First-principles data

Calculations on Cu2GeCl6 (R-3) with HSE06+D3 yield a mass density of 3.433 g cm⁻³, an average nearest-neighbor distance ⟨d_NN⟩ of 2.262 Å, an a of 6.248 Å, a unit-cell edge length c of 17.70 Å and an average Ge-site bond length (6 nearest neighbors) of 2.315 Å.
Calculations on HgCd3STe3 (Amm2) with DFT (r2SCAN) yield a mass density of 6.035 g cm⁻³, an average nearest-neighbor distance ⟨d_NN⟩ of 2.697 Å, an a of 4.536 Å, a unit-cell edge length b of 9.073 Å, a unit-cell edge length c of 12.74 Å and an average Cd-site bond length (4 nearest neighbors) of 2.775 Å.
Calculations on TiZrTaS6 (P3m1) with rVV10 yield a mass density of 4.543 g cm⁻³, an average nearest-neighbor distance ⟨d_NN⟩ of 2.511 Å, an a of 3.520 Å, a unit-cell edge length c of 17.45 Å and an average Zr-site bond length (6 nearest neighbors) of 2.553 Å.
With DFT (r2SCAN), we obtain for WSiC₂ (P6₃mc, hexagonal) a mass density of 8.417 g cm⁻³, an average nearest-neighbor distance ⟨d_NN⟩ of 1.931 Å, an a of 3.098 Å, a unit-cell edge length c of 11.20 Å and an average W-site bond length (4 nearest neighbors) of 2.053 Å.